First-principles data

bare Rh(111), ordered monolayer of the carboxylic acid C13H10O2 (R-COOH → RCOO* + ½ H2, R = biphenyl-4-yl), 4.02 molecules per nm², 2 per cell by r2SCAN+rVV10 on rev-vdW-DF2 geometries (remark: this kind of calculation missed its lab check; such changes were mostly too negative) => change in work function on coating -1.71 eV
Ru(0001), with a full layer of H in fcc hollows, Si atom (bonded to 2 F and H, and to 3 Ru of the surface) of intact adsorbed SiF2, coverage 0.99 per nm² by RPBE ΔSCF on r2SCAN+rVV10 geometries (remark: its lab check passed, but had no case like this; a bond of the surface opens) => core-level Si 2p3/2 binding energy (from the Fermi level, calibrated to one measured line) 101.15 eV
Al2SiO5/GaN(0001), Ga atom (bonded to 4 N at 1.86 to 1.98 Å; 1.9 Å from the defect's centre; 1.7 Å into the GaN from the interface at the N face (000-1) of GaN) at an N dangling bond (backed by three Ga) (charge -1; 1.1 Å into the GaN from the interface at the N face (000-1) of GaN) in a stack by PBEsol ΔSCF on HSE06 geometries (remark: atoms' shifts narrowly missed their lab check; one small model of the interface) => core-level Ga 2p binding-energy shift (relative to the same atom without the defect) -0.93 eV, initial-state part of the Ga 2p shift (relative to the same atom without the defect) -0.89 eV, final-state (screening) part of the Ga 2p shift (relative to the same atom without the defect) -0.04 eV
interstitial H in amorphous In2O3 (in cells of 150 atoms), 150-atom sample no. 6, Fermi level at the conduction band minimum, against ½H2 by HSE06 (remark: a learned potential made the glass; not checked against measurements) => formation energy at the most stable site (charge +1) -1.82 eV, formation energy at the most stable site (charge -1, counting only the hydride at -1) 0.94 eV
H3O⁺-promoted hydrolysis of the Si–N bond of the Si3N4 model cluster Si(NH2)3-NH2 in water, plus 4 explicit H2O, etchant conc. 1 M, proceeding associatively by ωB97M-V/SMD//B3LYP-D4 (remark: this method missed its lab check; a structure keeps a stray imaginary mode) => Gibbs energy of the first intermediate relative to the separated reactants (adduct, 25 °C) -29.3 kJ/mol
a-InZnO (In:Zn = 2:1), O atom (of a hydroxyl; neighbours In at 2.18 Å (which has 5 O), In at 2.22 Å (4 O), In at 2.59 Å (6 O); H at 0.991 Å; 0.99 Å from the defect) at an O vacancy holding two H (charge +2; as one H on metal and a hydroxyl; the missing O was bonded to 4 In; nearest metals In at 1.9 Å, In at 2.4 Å, In at 2.5 Å, In at 2.9 Å and Zn at 3.5 Å) by r2SCAN ΔSCF (remark: a learned potential made the glass; without the cell's charged background, about 0.2 eV higher per unit of positive charge) => core-level O 1s binding-energy shift (relative to its element's mean in the defect-free film) 1.41 eV
non-crystalline In–Ga–Zn oxide with [In]:[Ga]:[Zn] = 1:1:4, O atom (bonded to 2 Ga and 2 Zn; 3.69 Å from the defect) at an O vacancy (charge 0; the missing O was bonded to 4 Zn; nearest metals Zn at 1.6 Å, Zn at 1.7 Å, Zn at 1.8 Å, Zn at 1.8 Å and Ga at 3.5 Å) by LAK on r2SCAN geometries (remark: such values missed their lab check; a learned potential made the glass) => quadrupole coupling C_Q of ¹⁷O 1.70 MHz
oxidative addition reaction Pt(CH3)2(CO)2 + Si2H6 → Pt(SiH3)2(CH3)2(CO)2 in the gas phase by PW6B95-D3(BJ)//ωB97X-D3(BJ) (remark: the same calculation in ωB97M-V missed its lab check on transition metals' reaction enthalpies) => reaction enthalpy at 298 K -10.1 kJ/mol
perovskite cell of 8 SrZrO3 units with co-substitution of 1 Zr by Nb and 1 O by N, lowest in energy of the arrangements tried, cell shape and volume relaxed, space group P1 by r2SCAN+rVV10 (remark: not checked against measurements) => effective coordination number of Zr 6, largest displacement of Zr from its ideal site 0.06 Å, mean bond length of Nb 2.006 Å, shortest bond of Nb 1.847 Å, effective coordination number of Nb 5.4, largest displacement of Nb from its ideal site 0.16 Å
an O vacancy near the interface of nitrided SiO2 on Si(001), 4.0 Å into the amorphous SiO2 from interface 1, at a site bonded to 2 Si by TASK (remark: one site in one model; shallow levels aren't counted) => stable charge across the gap of Si 0.00 e
HfZrO4 (space group Pc), Ti on Hf's site next to Y on Hf's site, polar orthorhombic phase, Hf and Zr in alternate (001) planes, charge 0, spin 1/2, about C1 symmetry, nucleus: Zr with 7 O at 2.03 to 2.25 Å, 3.18 Å from the atom with the most spin by PBEsol on HSE06 geometries (remark: hardly checked against measurements for such a metal; a lower, rearranged state exists; the isotropic part lacks core polarization) => axial ⁹¹Zr hyperfine coupling b (A∥ = a + 2b) -0.41 MHz
layered hexagonal (held flat) AlN with Ca on 16.7% of the cation sites and Ti on 16.7% of the cation sites, clamped to the wurtzite phase's (0001) plane at -2% biaxial strain, one quasi-random Al32Ca8Ti8N48 cell by HSE06 on r2SCAN+rVV10 geometries (remark: not checked against measurements) => energy relative to the wurtzite film 479.7 meV per formula unit
reaction Al(MeCp)Cl2* → AlCl2* + (MeCp)* on Al-terminated D023-ZrAl3(110) by r2SCAN+rVV10//rev-vdW-DF2 (remark: this method puts whole depositions too far uphill) => reaction energy (each species adsorbed separately) 0.20 eV
α-quartz SiO2(0001) after exchange of 7.0 O/nm² for Cl at a Cl:O ratio of 2:1, starting from the bare siloxane termination, 1.44 nm² slab cell by rev-vdW-DF2//r2SCAN+rVV10 (remark: a rebuilt layer, which a real surface needn't reach) => shift of the vacuum level from the unmodified surface (against the potential deep in the slab) 0.06 eV
4H-SiC, Si-site Be paired with C-site Cl, 4H polytype, charge 0, spin 1/2, on the hexagonal site of C and the quasi-cubic site of Si, about C1 symmetry, nucleus: Si with 3 C at 1.83 Å, 1 Cl at 2.50 Å and 3 Si at 2.63 to 2.65 Å, with the most spin by DD-PBE0 on HSE06 geometries (remark: the isotropic part lacks core polarization) => isotropic ²⁹Si hyperfine coupling a -95.3 MHz, axial ²⁹Si hyperfine coupling b (A∥ = a + 2b) -44.1 MHz
Si(100)-(2×1) passivated with one F per dimer atom (two per dimer), etch step (*Si)SiF3 + Br(g) → *Si• + SiBrF3(g) (Br• breaking the last Si-Si back bond; once the site has reacted with 2 F2), 1.18 nm² slab cell by transition-state theory on RPBE//r2SCAN+rVV10 (remark: r2SCAN+rVV10 missed its lab check on barriers; a barrierless path may exist; semilocal DFT tends to lower or remove radicals' barriers; without the halogen atom's spin-orbit coupling) => log10 of the rate of crossing the barrier in s⁻¹ (from the gas at 1 Torr, per free site, 25 °C) -3.0, log10 of the rate of crossing the barrier in s⁻¹ (from the gas at 1 Torr, per free site, 250 °C) 0.0, log10 of the rate of crossing the barrier in s⁻¹ (from the gas at 1 Torr, per free site, 600 °C) 1.6
CoSi2 (space group Fm-3m), Y diffusion via vacancies, Co-site substitutional–vacancy pair, vacancy also on the Co site by RPBE on r2SCAN geometries (remark: the same calculation in r2SCAN missed its lab check) => activation energy of diffusion at a fixed vacancy concentration 0.90 eV
non-crystalline In–Ga–Zn oxide with [In]:[Ga]:[Zn] = 4:1:1, O atom (of those within 4 Å) whose 1s level changes most at an O vacancy holding one H (charge -1; with two electrons trapped on metals) by r2SCAN ΔSCF (remark: not checked against measurements; a learned potential made the glass; most sites may ionize in a larger cell; some sites aren't minima in HSE06; some sites include a lasting rearrangement of the glass; most sites are probably less stable than at charge +1) => scatter (1σ) of the core-level O 1s binding-energy shift (over 23 sites) 0.52 eV
a-GaZnO (Ga:Zn = 2:1), O atom (of a hydroxyl; neighbours Ga at 1.93 Å (which has 5 O), Zn at 2.18 Å (5 O), Zn at 2.24 Å (5 O); H at 0.971 Å; 0.97 Å from the defect) at interstitial H (charge +1; as a hydroxyl; nearest metals Ga at 2.3 Å, Zn at 2.6 Å, Zn at 2.6 Å, Ga at 3.0 Å and Zn at 3.3 Å) by LAK with a full core hole on r2SCAN geometries (remark: such values missed their lab check; a learned potential made the glass) => shift of the onset of the O K-edge absorption (relative to the same atom without the defect) 1.93 eV, shift of the centroid of the O K-edge absorption (relative to the same atom without the defect) 0.89 eV
non-crystalline In–Ga–Zn oxide with [In]:[Ga]:[Zn] = 2:1:2, Zn atom (bonded to 4 O at 1.89 to 2.09 Å), undefected host, quenched structure no. 6 by LAK on r2SCAN geometries (remark: such values missed their lab check; a learned potential made the glass) => quadrupole coupling C_Q of ⁶⁷Zn 21.4 MHz
unpassivated (0001) face of hexagonal La2O3, ordered monolayer of C6H6O (R-OH → RO* + H*, R = phenyl, H* on a surface anion) by BEEF-vdW on rev-vdW-DF2 geometries (remark: this kind of calculation missed its lab check; at one density or more, includes a rearrangement of the surface) => packing density with the lowest energy per molecule (out of 2.99, 3.74 and 4.99) 3.74 molecules/nm²
bare Cu(111), Si atom (bonded to 3 Cl, and to Cu of the surface) of intact adsorbed SiCl3, coverage 1.14 per nm² by RPBE ΔSCF on r2SCAN+rVV10 geometries (remark: not checked against measurements) => core-level Si 2p3/2 binding-energy shift (relative to Si bonded to 4 H in gaseous SiH4, after adding the adsorbate-free surface's work function) -1.02 eV
B/P co-doped amorphous silica (3 B and 2 P per 14 Si, Si28B6P4O75 supercell), reaction P=O + H2 → P(H)-OH of one molecule with one P=O bond, for the bond with the lowest-energy transition state found by rev-vdW-DF2 on r2SCAN+rVV10 geometries (remark: barely checked against measurements; the glass is a bond-switching model; probably about 0.2 eV too low, to judge by coupled cluster on molecules) => activation barrier (from the molecule's lowest state beside the bond) 1.12 eV
Co(0001) (clean), band of the Co-S stretch of S bonded to C and three Co (mixed with the skeletal bend at S bonded to C and three Co; skeletal bend at Co bonded to 9 Co and S; the higher in wavenumber of 2 such; one mode per cell) at the reacting site after the step EtSH → SEt* + H* (EtSH dissociates at a bond to H), 0.8 nm² per periodic cell by r2SCAN+rVV10 (remark: the product may have lower forms) => mean length of the stretching bonds 2.224 Å, Cartesian force constant between the bond's two atoms (along the bond) 5.2 eV/Å², share of the named motion in the band 23 %